First-principles data

Task: estimate the HSE06 with spin–orbit coupling result for valence-band holes in cotunnite HfO2 in Pnma.
Answer: thermoelectric power (TEP) at 600 K with doping of 1e+18 per cubic centimetre 760 μV K⁻¹, thermoelectric power (TEP) at 600 K with doping of 1e+19 per cubic centimetre 563 μV K⁻¹, thermoelectric power (TEP) at 600 K with doping of 1e+20 per cubic centimetre 369 μV K⁻¹ and thermoelectric power (TEP) at 600 K with doping of 1e+21 per cubic centimetre 196 μV K⁻¹

Q: What does HSE06 with spin–orbit coupling give for valence-band holes in orthorhombic Li4SnS4?
A: The thermoelectric power (TEP) at 600 K with doping of 1e+18 per cubic centimetre is 658 μV K⁻¹, the thermoelectric power (TEP) at 600 K with doping of 1e+19 per cubic centimetre is 460 μV K⁻¹, the thermoelectric power (TEP) at 600 K with doping of 1e+20 per cubic centimetre is 272 μV K⁻¹ and the thermoelectric power (TEP) at 600 K with doping of 1e+21 per cubic centimetre is 122 μV K⁻¹.

Task: estimate the r2SCAN with spin–orbit coupling result for conduction electrons in In2SnO5 in Cmcm.
Answer: thermoelectric power (TEP) at 600 K with doping of 1e+18 per cubic centimetre -396 μV K⁻¹, thermoelectric power (TEP) at 600 K with doping of 1e+19 per cubic centimetre -207 μV K⁻¹ and thermoelectric power (TEP) at 600 K with doping of 1e+20 per cubic centimetre -67 μV K⁻¹

Task: estimate the r2SCAN with spin–orbit coupling result for conduction electrons in CuGaI4 in I-4.
Answer: thermoelectric power (TEP) at 600 K with doping of 1e+18 per cubic centimetre -656 μV K⁻¹, thermoelectric power (TEP) at 600 K with doping of 1e+19 per cubic centimetre -459 μV K⁻¹, thermoelectric power (TEP) at 600 K with doping of 1e+20 per cubic centimetre -271 μV K⁻¹ and thermoelectric power (TEP) at 600 K with doping of 1e+21 per cubic centimetre -113 μV K⁻¹

Q: What does r2SCAN with spin–orbit coupling give for holes in Ba2MgSi2O7 in P-421m (remark: The holes are so heavy that they may hop rather than move in bands, which the calculation assumes)?
A: The thermoelectric power (TEP) at 600 K with doping of 1e+18 per cubic centimetre is 831 μV K⁻¹, the thermoelectric power (TEP) at 600 K with doping of 1e+19 per cubic centimetre is 632 μV K⁻¹, the thermoelectric power (TEP) at 600 K with doping of 1e+20 per cubic centimetre is 434 μV K⁻¹ and the thermoelectric power (TEP) at 600 K with doping of 1e+21 per cubic centimetre is 235 μV K⁻¹.

Q: What does r2SCAN with spin–orbit coupling give for electrons in ZnAlF5 in Immm?
A: The thermoelectric power (TEP) at 600 K with doping of 1e+18 per cubic centimetre is -511 μV K⁻¹, the thermoelectric power (TEP) at 600 K with doping of 1e+19 per cubic centimetre is -315 μV K⁻¹ and the thermoelectric power (TEP) at 600 K with doping of 1e+20 per cubic centimetre is -137 μV K⁻¹.

Task: estimate the HSE06 with spin–orbit coupling result for electrons in K3SbS4 in Cmc21.
Answer: thermoelectric power (TEP) at 600 K with doping of 1e+18 per cubic centimetre -613 μV K⁻¹, thermoelectric power (TEP) at 600 K with doping of 1e+19 per cubic centimetre -416 μV K⁻¹, thermoelectric power (TEP) at 600 K with doping of 1e+20 per cubic centimetre -229 μV K⁻¹ and thermoelectric power (TEP) at 600 K with doping of 1e+21 per cubic centimetre -74 μV K⁻¹

Q: What does r2SCAN with spin–orbit coupling give for conduction electrons in Ba2SrO3 in Fddd?
A: The thermoelectric power (TEP) at 600 K with doping of 1e+18 per cubic centimetre is -608 μV K⁻¹, the thermoelectric power (TEP) at 600 K with doping of 1e+19 per cubic centimetre is -410 μV K⁻¹, the thermoelectric power (TEP) at 600 K with doping of 1e+20 per cubic centimetre is -218 μV K⁻¹ and the thermoelectric power (TEP) at 600 K with doping of 1e+21 per cubic centimetre is -63 μV K⁻¹.

Q: What does HSE06 with spin–orbit coupling give for valence-band holes in Ba2GaSnAs in P2_1/m?
A: The thermoelectric power (TEP) at 600 K with doping of 1e+18 per cubic centimetre is 91 μV K⁻¹, the thermoelectric power (TEP) at 600 K with doping of 1e+19 per cubic centimetre is 186 μV K⁻¹, the thermoelectric power (TEP) at 600 K with doping of 1e+20 per cubic centimetre is 110 μV K⁻¹ and the thermoelectric power (TEP) at 600 K with doping of 1e+21 per cubic centimetre is 26 μV K⁻¹.

Task: estimate the HSE06 with spin–orbit coupling result for valence-band holes in alpha-AlAsO4 (remark: The holes are so heavy that they may hop rather than move in bands, which the calculation assumes).
Answer: thermoelectric power (TEP) at 600 K with doping of 1e+18 per cubic centimetre 853 μV K⁻¹, thermoelectric power (TEP) at 600 K with doping of 1e+19 per cubic centimetre 655 μV K⁻¹, thermoelectric power (TEP) at 600 K with doping of 1e+20 per cubic centimetre 457 μV K⁻¹ and thermoelectric power (TEP) at 600 K with doping of 1e+21 per cubic centimetre 260 μV K⁻¹

Task: estimate the HSE06 with spin–orbit coupling result for conduction electrons in Sr3Zr2O7 in I4/mmm.
Answer: thermoelectric power (TEP) at 600 K with doping of 1e+18 per cubic centimetre -551 μV K⁻¹, thermoelectric power (TEP) at 600 K with doping of 1e+19 per cubic centimetre -353 μV K⁻¹, thermoelectric power (TEP) at 600 K with doping of 1e+20 per cubic centimetre -164 μV K⁻¹ and thermoelectric power (TEP) at 600 K with doping of 1e+21 per cubic centimetre -42 μV K⁻¹

Task: estimate the r2SCAN with spin–orbit coupling result for valence-band holes in pyrite-type GeN2 in Pa-3.
Answer: thermoelectric power (TEP) at 600 K with doping of 1e+18 per cubic centimetre 670 μV K⁻¹, thermoelectric power (TEP) at 600 K with doping of 1e+19 per cubic centimetre 471 μV K⁻¹, thermoelectric power (TEP) at 600 K with doping of 1e+20 per cubic centimetre 276 μV K⁻¹ and thermoelectric power (TEP) at 600 K with doping of 1e+21 per cubic centimetre 103 μV K⁻¹

Task: estimate the r2SCAN with spin–orbit coupling result for valence-band holes in InGaSnF6 in P3m1.
Answer: thermoelectric power (TEP) at 600 K with doping of 1e+18 per cubic centimetre 801 μV K⁻¹, thermoelectric power (TEP) at 600 K with doping of 1e+19 per cubic centimetre 603 μV K⁻¹, thermoelectric power (TEP) at 600 K with doping of 1e+20 per cubic centimetre 404 μV K⁻¹ and thermoelectric power (TEP) at 600 K with doping of 1e+21 per cubic centimetre 206 μV K⁻¹

Task: estimate the r2SCAN with spin–orbit coupling result for conduction electrons in R-Nb2O5.
Answer: thermoelectric power (TEP) at 600 K with doping of 1e+18 per cubic centimetre -568 μV K⁻¹, thermoelectric power (TEP) at 600 K with doping of 1e+19 per cubic centimetre -372 μV K⁻¹, thermoelectric power (TEP) at 600 K with doping of 1e+20 per cubic centimetre -188 μV K⁻¹ and thermoelectric power (TEP) at 600 K with doping of 1e+21 per cubic centimetre -81 μV K⁻¹

Q: What does r2SCAN with spin–orbit coupling give for valence-band holes in NbSe2Br2 in P-1 (remark: The undoped crystal's own electrons and holes change the coefficient by 10 μV/K or more up to 10¹⁸ per cm³ at 900 K, and the second set's often at heavier doping and lower temperature too. Those values hang on the gap, and on giving electrons and holes the same relaxation time. r2SCAN usually makes a gap too narrow. HSE06 gives these bands a gap of 1.84 eV)?
A: The thermoelectric power (TEP) at 600 K with doping of 1e+18 per cubic centimetre is 713 μV K⁻¹, the thermoelectric power (TEP) at 600 K with doping of 1e+19 per cubic centimetre is 515 μV K⁻¹, the thermoelectric power (TEP) at 600 K with doping of 1e+20 per cubic centimetre is 317 μV K⁻¹ and the thermoelectric power (TEP) at 600 K with doping of 1e+21 per cubic centimetre is 123 μV K⁻¹.

Q: What does HSE06 with spin–orbit coupling give for conduction electrons in zincblende InP?
A: The thermoelectric power (TEP) at 600 K with doping of 1e+18 per cubic centimetre is -281 μV K⁻¹ and the thermoelectric power (TEP) at 600 K with doping of 1e+19 per cubic centimetre is -115 μV K⁻¹.